## LiTlRuBr6 (P312)
r²SCAN+rVV10 results
in-plane (ab) electron effective mass: 12 mₑ
me*[001]: 35 mₑ

## PuSnBr5 (P21/m)
r²SCAN+rVV10 results
electron effective mass along b: 4.8 mₑ

## Co3(BO3)2 (P21212)
r²SCAN+U results
electron effective mass along b: 4.8 mₑ

## HoAl3Cl12 (P3112)
r²SCAN+rVV10 results
me*[001]: 27 mₑ